DFT results

Task: estimate the PBE0-D3(BJ)//ωB97X-D3(BJ) result for gaseous Mn(CO)2 (name: dicarbonylmanganese).
Answer: adiabatic ionization energy 6.65 eV

Q: What does ωB97M-V//ωB97X-D3(BJ) give for gaseous GeCl(NH3) (name: amminechlorogermanium) (remark: not checked against measurements)?
A: The adiabatic ionization energy is 6.23 eV.

Task: estimate the ωB97M-V//ωB97X-D3(BJ) result for gaseous CH3CHFCH2 (remark: not checked against measurements).
Answer: adiabatic ionization energy (the cation is rearranged) 6.72 eV

Q: What does ωB97M-V//ωB97X-D3(BJ) give for gaseous MoH(CO)5 (name: pentacarbonylhydridomolybdenum) (remark: not checked against measurements)?
A: The adiabatic ionization energy is 7.17 eV, the vertical electron affinity is 2.46 eV, the adiabatic electron affinity is 2.90 eV and the anion vertical detachment energy is 3.30 eV.